CHfN<sub>2</sub>Ti<sub>2</sub> (space group P-3m1)
functional: PET-OMat-S (machine-learned potential)
remark: without LO-TO splitting
ω<sub>max</sub>(Γ): 624 cm^-1

sodium antimonate (space group Pm-3m)
functional: MACE-MPA-0 (machine-learned potential)
remark: without LO-TO splitting
ω<sub>max</sub>(Γ): 716 cm^-1

TaNbSb2 (space group Cm)
functional: GGA-PBEsol
remark: without LO-TO splitting
ω<sub>max</sub>(Γ): 240 cm^-1

MoO<sub>4</sub>W (space group P-6m2), biaxial ε<sub>∥</sub> = -2%, (0001) plane
functional: PET-OMat-S+D3(BJ) (machine-learned potential)
remark: without LO-TO splitting
ω<sub>max</sub>(Γ): 750 cm^-1